monoclinic Cu6Zn3Ga2 in C2/m, no. 12 was studied in r²SCAN, where its colour CIELAB (L*) equals 85, its colour CIELAB (a*) equals 3, its colour CIELAB (b*) equals 3 and its colour CIELAB (C*) equals 4.
Within r²SCAN, trigonal Pd7CuAg4 in P-3m1, no. 164 is found to have a colour CIELAB (L*) of 82, a colour CIELAB (a*) of 2, a colour CIELAB (b*) of 3 and a colour CIELAB (C*) of 4.
Within r²SCAN, orthorhombic La3ZrN4 in Cmmm, no. 65 is found to have a colour CIELAB (L*) of 53, a colour CIELAB (a*) of -4, a colour CIELAB (b*) of -4 and a colour CIELAB (C*) of 6.
tetragonal Sr5Zn3 in P4/mmm, no. 123 was studied in r²SCAN, where its colour CIELAB (L*) equals 84, its colour CIELAB (a*) equals 0.00, its colour CIELAB (b*) equals 9 and its colour CIELAB (C*) equals 9.
Within r²SCAN, η-Ti3N2 is found to have a colour CIELAB (L*) of 80, a colour CIELAB (a*) of -1, a colour CIELAB (b*) of 6 and a colour CIELAB (C*) of 6.
monoclinic PdAu2Sb4 in C2/m, no. 12 was studied in r²SCAN, where its colour CIELAB (L*) equals 87, its colour CIELAB (a*) equals 0.00, its colour CIELAB (b*) equals 2 and its colour CIELAB (C*) equals 2.
Within r²SCAN, rhombohedral Ta6Cr7 in R-3m, no. 166 is found to have a colour CIELAB (L*) of 83, a colour CIELAB (a*) of 0.00, a colour CIELAB (b*) of 0.00 and a colour CIELAB (C*) of 0.00.
Ca3Rh4Sb4 in Immm was studied in r²SCAN, where its colour CIELAB (L*) equals 73, its colour CIELAB (a*) equals -1, its colour CIELAB (b*) equals 1 and its colour CIELAB (C*) equals 1.
orthorhombic GaSn in Pmmn, no. 59 was studied in r²SCAN, where its colour CIELAB (L*) equals 93, its colour CIELAB (a*) equals 1, its colour CIELAB (b*) equals -2 and its colour CIELAB (C*) equals 2.
Within r²SCAN, tetragonal CaAg2InS4 in I-42m, no. 121 is found to have a colour CIELAB (L*) of 51, a colour CIELAB (a*) of 1, a colour CIELAB (b*) of -12 and a colour CIELAB (C*) of 12.
orthorhombic CaCoGe2 in Cmcm, no. 63 was studied in r²SCAN, where its colour CIELAB (L*) equals 70, its colour CIELAB (a*) equals 2, its colour CIELAB (b*) equals -2 and its colour CIELAB (C*) equals 3.
Within r²SCAN+rVV10, tetragonal CaLa2ZnN in P4/mmm, no. 123 is found to have a colour CIELAB (L*) of 74, a colour CIELAB (a*) of -3, a colour CIELAB (b*) of 0.00 and a colour CIELAB (C*) of 3.